Computed values

HSE gives monoclinic Fe3(PO4)4 (space group P21/c) a max abs(m) in Fe atomic spheres of 3.86 Bohr magnetons and a max abs(m) in O atomic spheres of 0.17 Bohr magnetons.

r²SCAN predicts that trigonal GdGeSbO6 (space group P312) has a V/N of 12 Å3/atom.

r²SCAN predicts that rhombohedral K2TlAlF6 (space group R-3) has a V/N of 16 Å3/atom.

r²SCAN predicts that tetragonal copper sulfate (space group P-42c) has an electron band mass of 5.60 m_e.

r²SCAN gives rhombohedral SrHfP2 (space group R3m) a percentage of solar radiation absorbed by an opaque slab of 60 %, a T_vis of a 10 nm film of 44 %, a spectral width of the indefinite-permittivity range of 0.05 eV and a mean imaginary dielectric constant ε₂ due to interband transitions at wavelengths of 800 to 2500 nm of 8.7.

r²SCAN+rVV10 shifted to the HSE06 gap predicts that CsPaCl14 (space group P1) has a calculated onset–gap separation (E_onset − E_gap) of 0.00 eV, a direct absorption onset at α = 10 μm⁻¹ of 3.09 eV, a direct absorption coefficient at 589 nm of 0.00 per μm and a maximum theoretical PV efficiency for a 0.5-micrometer-thick absorber (direct absorption only) of 9.7 %.

r²SCAN+rVV10 gives BiNi2Te3 (space group R-3m) a Bi-site Vzz of 5.13 ×10²¹ V/m², a η of the EFG at Bi of 0.00, a size of the Bi NMR quadrupolar coupling CQ of 52.3 MHz, a highest nuclear quadrupole resonance frequency of bismuth of 8.72 MHz, a Te-site Vzz of 5.99 ×10²¹ V/m² and a η of the EFG at Te of 0.15.

r²SCAN+U predicts that triclinic BaLaBiNiO6 (space group P1) has a pressure derivative of the band gap of 2.4 meV/GPa, a calculated derivative of the band gap with respect to ln V of -0.31 eV, a calculated aV (lowest direct gap) of -0.28 eV, a volume dependence of the magnetic moment, ∂ln m/∂ln V of 0.10 and a bulk modulus of elasticity of 129 GPa.

r²SCAN+U+rVV10 predicts that monoclinic KCdMnBr5 (space group C2/c) has a net spin moment of 0.0 Bohr magnetons per atom.

r²SCAN predicts that tetragonal La3Mg (space group I4/mmm) has a calculated electronic band gap of 0.0 eV.

r²SCAN predicts that monoclinic Ca3Au2Ge4 (space group C2/m) has an ε2^inter(0.5 eV) of 23, an ε2^inter(0.75 eV) of 32, an ε2^inter(1 eV) of 28, an ε2^inter(1.25 eV) of 17, an ε2^inter(1.5 eV) of 13 and an ε2^inter(2 eV) of 16.

r²SCAN+rVV10 gives triclinic Gd4CoI5 (space group P-1) an I 5p orbital occupancy per atom of 5.3 and a centre of gravity of the occupied I 5p states with respect to the Fermi energy of -4.49 eV.